orthorhombic CaIrIn3Ga (space group Pmma)
functional: DFT (r2SCAN)
absorption of a small sphere in water (400 to 700 nm): 12 μm²/μm³
absorption of a small sphere in water (700 to 1350 nm): 3.4 μm²/μm³